crystal, system, method, remark, result
"stack of α-In2Se3-type Ga2Se3 (fourfold side up), α-In2Se3-type Ga2Se3 (fourfold side down) and α-In2Se3-type Ga2Se3 (fourfold side down) (bottom to top) in AcBbA BaAcB AbBcA stacking", "anion positions in capital letters, lowest atomic plane first", DFT-LDA, "not checked against measurements; rough, as the gap is nearly or fully closed", "interlayer gap d between layers 1 and 2 from the bottom, measured between facing atomic planes 3.141 angstrom; interlayer gap d between layers 2 and 3 from the bottom, measured between facing atomic planes 3.049 angstrom"
4-layer MoS₂ with AbA BcB CbC BaB stacking, "anion positions in capital letters, lowest atomic plane first", rev-vdW-DF2, not checked against measurements, "interlayer gap d between layers 1 and 2 from the bottom, measured between facing atomic planes 3.018 angstrom; interlayer gap d between layers 2 and 3 from the bottom, measured between facing atomic planes 3.040 angstrom; interlayer gap d between layers 3 and 4 from the bottom, measured between facing atomic planes 3.019 angstrom"
5-layer stack of WSe2 in AbA BcB CaC BcB CaC stacking, "anion positions in capital letters, lowest atomic plane first", DFT-LDA, not checked against measurements, "interlayer gap d between layers 1 and 2 from the bottom, measured between facing atomic planes 3.078 angstrom; interlayer gap d between layers 2 and 3 from the bottom, measured between facing atomic planes 3.085 angstrom; interlayer gap d between layers 3 and 4 from the bottom, measured between facing atomic planes 3.088 angstrom; interlayer gap d between layers 4 and 5 from the bottom, measured between facing atomic planes 3.081 angstrom"
5-layer stack of WS2 in AbA BcB CaC BcB CbC stacking, "anion positions in capital letters, lowest atomic plane first", optB86b-vdW, not checked against measurements, "interlayer gap d between layers 1 and 2 from the bottom, measured between facing atomic planes 3.067 angstrom; interlayer gap d between layers 2 and 3 from the bottom, measured between facing atomic planes 3.066 angstrom; interlayer gap d between layers 3 and 4 from the bottom, measured between facing atomic planes 3.067 angstrom; interlayer gap d between layers 4 and 5 from the bottom, measured between facing atomic planes 3.076 angstrom"